Calculated properties

monoclinic InK5B6O12 (space group No. 5) | r2SCAN with independent particles and HSE06's gap, where absorption reaches 1 per μm | photon energy at which the absorption coefficient reaches 1 μm⁻¹: 4.22 eV
rhombohedral InBiSe2I (space group No. 160), gap: HSE06, wavelength: 589, thickness: 500 | r2SCAN+rVV10 with independent particles and HSE06's gap, where absorption reaches 1 per μm | photon energy at which the absorption coefficient reaches 1 μm⁻¹: 1.49 eV
cubic Au2S (space group No. 224) | an independent-particle absorption spectrum (r2SCAN, shifted to HSE06's gap) | photon energy at which the absorption coefficient reaches 1 μm⁻¹: 2.89 eV | IPA optical dielectric constant: 6.84 | Abbe number V_d: 9.7 | polarization anisotropy of the absorption onset: 0.00 eV | computed absorption onset relative to the band gap: 0.00 eV
rhombohedral AlLuF6 (space group No. 148), gap: HSE06, wavelength: 589, thickness: 500 | r2SCAN with independent particles and HSE06's gap, where absorption reaches 1 per μm (remark: by direct transitions alone, 0.12 eV above the indirect gap) | photon energy at which the absorption coefficient reaches 1 μm⁻¹: 9.89 eV
monoclinic Ga2Te3 (space group No. 9) | r2SCAN with independent particles and HSE06's gap, where absorption reaches 1 per μm (remark: by direct transitions alone, 0.37 eV above the indirect gap) | photon energy at which the absorption coefficient reaches 1 μm⁻¹: 1.73 eV
rhombohedral RbBr3 (space group No. 166) | r2SCAN with independent particles and HSE06's gap, where absorption reaches 1 per μm (remark: by direct transitions alone, 0.27 eV above the indirect gap) | photon energy at which the absorption coefficient reaches 1 μm⁻¹: 3.34 eV
ilmenite-type PbCaO3 | r2SCAN with independent particles and r2SCAN's gap, where absorption reaches 1 per μm (remark: by direct transitions alone, 0.27 eV above the indirect gap) | photon energy at which the absorption coefficient reaches 1 μm⁻¹: 2.25 eV
monoclinic LaOS (space group No. 12) | r2SCAN with independent particles and G0W0's gap, where absorption reaches 1 per μm (remark: by direct transitions alone, 0.35 eV above the indirect gap) | photon energy at which the absorption coefficient reaches 1 μm⁻¹: 4.22 eV
orthorhombic Ag3I2Cl (space group No. 44) | r2SCAN+rVV10 with independent particles and HSE06's gap, where absorption reaches 1 per μm | photon energy at which the absorption coefficient reaches 1 μm⁻¹: 2.51 eV
rhombohedral MoMg3O6 (space group No. 146), gap: HSE06, wavelength: 589, thickness: 500 | r2SCAN with independent particles and HSE06's gap, where absorption reaches 1 per μm (remark: by direct transitions alone, 0.17 eV above the indirect gap) | photon energy at which the absorption coefficient reaches 1 μm⁻¹: 3.90 eV
Be10P2Se7 (space group P3m1) | r2SCAN+rVV10 with independent particles and HSE06's gap, where absorption reaches 1 per μm (remark: by direct transitions alone, 1.52 eV above the indirect gap) | photon energy at which the absorption coefficient reaches 1 μm⁻¹: 3.70 eV
InGa3Se3S (space group P3m1) | r2SCAN with independent particles and vdW-DF-cx's gap, where absorption reaches 1 per μm | photon energy at which the absorption coefficient reaches 1 μm⁻¹: 1.34 eV
trigonal AlSrSiH (space group No. 164) | an independent-particle absorption spectrum (r2SCAN+D3, shifted to HSE06's gap) (remark: by direct transitions alone, 0.14 eV above the indirect gap) | photon energy at which the absorption coefficient reaches 1 μm⁻¹: 0.85 eV
tetragonal zircon BiVO4 (space group I41/amd), gap: own, wavelength: 589, thickness: 500 | r2SCAN with independent particles and r2SCAN's gap, where absorption reaches 1 per μm | photon energy at which the absorption coefficient reaches 1 μm⁻¹: 2.87 eV
trigonal La2CaGeBr4 (space group No. 164), gap: G0W0, wavelength: 1064, thickness: 500 | r2SCAN+rVV10 with independent particles and G0W0's gap, where absorption reaches 1 per μm (remark: by direct transitions alone, 0.11 eV above the indirect gap) | photon energy at which the absorption coefficient reaches 1 μm⁻¹: 0.90 eV
cubic ZnCa2H6 (space group No. 225), gap: own, wavelength: 589, thickness: 500 | r2SCAN with independent particles and LDA's gap, where absorption reaches 1 per μm | photon energy at which the absorption coefficient reaches 1 μm⁻¹: 1.17 eV
LuAl3O6 (space group R3) | an independent-particle absorption spectrum (r2SCAN, shifted to HSE06's gap) (remark: by direct transitions alone, 0.11 eV above the indirect gap) | photon energy at which the absorption coefficient reaches 1 μm⁻¹: 7.08 eV
InSn2I5 (space group I4/mcm) | r2SCAN+rVV10 with independent particles and HSE06's gap, where absorption reaches 1 per μm (remark: by direct transitions alone, 0.52 eV above the indirect gap) | photon energy at which the absorption coefficient reaches 1 μm⁻¹: 2.35 eV
sulvanite-type TaCu3S4 | r2SCAN+rVV10 with independent particles and HSE06's gap, where absorption reaches 1 per μm (remark: by direct transitions alone, 0.52 eV above the indirect gap) | photon energy at which the absorption coefficient reaches 1 μm⁻¹: 3.43 eV
LaCdSbO (space group P4/nmm) | r2SCAN with independent particles and r2SCAN's gap, where absorption reaches 1 per μm (remark: by direct transitions alone, 0.76 eV above the indirect gap) | photon energy at which the absorption coefficient reaches 1 μm⁻¹: 1.84 eV
trigonal CdBa2I3Br3 (space group No. 157), gap: HSE06, wavelength: 589, thickness: 500 | r2SCAN+rVV10 with independent particles and HSE06's gap, where absorption reaches 1 per μm (remark: by direct transitions alone, 0.14 eV above the indirect gap) | photon energy at which the absorption coefficient reaches 1 μm⁻¹: 3.13 eV
trigonal AlGa3Se4 (space group No. 156) | r2SCAN with independent particles and rev-vdW-DF2's gap, where absorption reaches 1 per μm | photon energy at which the absorption coefficient reaches 1 μm⁻¹: 1.64 eV
monoclinic TaCu2KS4 (space group No. 3), gap: own, wavelength: 589, thickness: 500 | r2SCAN+rVV10 with independent particles and r2SCAN+rVV10's gap, where absorption reaches 1 per μm (remark: by direct transitions alone, 0.24 eV above the indirect gap) | photon energy at which the absorption coefficient reaches 1 μm⁻¹: 2.50 eV
Hg3(BO3)2 (space group R-3c) | r2SCAN with independent particles and HSE06's gap, where absorption reaches 1 per μm (remark: by direct transitions alone, 0.26 eV above the indirect gap) | photon energy at which the absorption coefficient reaches 1 μm⁻¹: 4.33 eV
tetragonal TaKN2 (space group No. 122), gap: own, wavelength: 589, thickness: 500 | r2SCAN with independent particles and r2SCAN's gap, where absorption reaches 1 per μm | photon energy at which the absorption coefficient reaches 1 μm⁻¹: 3.15 eV
trigonal Ti2RbN3 (space group No. 164), gap: HSE06, wavelength: 589, thickness: 500 | r2SCAN with independent particles and HSE06's gap, where absorption reaches 1 per μm (remark: by direct transitions alone, 0.63 eV above the indirect gap) | photon energy at which the absorption coefficient reaches 1 μm⁻¹: 2.43 eV
triclinic BaGeO3 (space group No. 2), gap: HSE06, wavelength: 589, thickness: 500 | r2SCAN+rVV10 with independent particles and HSE06's gap, where absorption reaches 1 per μm (remark: 0.31 eV above the gap) | photon energy at which the absorption coefficient reaches 1 μm⁻¹: 5.49 eV
rhombohedral NaCs3O2 (space group No. 166) | r2SCAN+rVV10 with independent particles and r2SCAN+rVV10's gap, where absorption reaches 1 per μm (remark: by direct transitions alone, 0.33 eV above the indirect gap) | photon energy at which the absorption coefficient reaches 1 μm⁻¹: 1.46 eV
trigonal CdAs2O6 (space group No. 162) | r2SCAN with independent particles and HSE06's gap, where absorption reaches 1 per μm (remark: by direct transitions alone, 0.49 eV above the indirect gap) | photon energy at which the absorption coefficient reaches 1 μm⁻¹: 4.65 eV
BaCuScSeS2 (space group Cmcm) | r2SCAN with independent particles and HSE06's gap, where absorption reaches 1 per μm (remark: by direct transitions alone, 0.76 eV above the indirect gap) | photon energy at which the absorption coefficient reaches 1 μm⁻¹: 2.37 eV
trigonal Au3CsSe2 (space group No. 164) | an independent-particle absorption spectrum (r2SCAN+rVV10, shifted to HSE06's gap) (remark: by direct transitions alone, 0.20 eV above the indirect gap) | photon energy at which the absorption coefficient reaches 1 μm⁻¹: 2.66 eV
NaLi2As (space group P63/mmc) | r2SCAN with independent particles and r2SCAN's gap, where absorption reaches 1 per μm | photon energy at which the absorption coefficient reaches 1 μm⁻¹: 1.50 eV